Crystal	Space group	Functional	Formation energy [eV per atom]
ordered Na<sub>0.5</sub>Li<sub>0.5</sub>Te	No. 194	SevenNet-l3i5 (machine-learned potential)	-0.68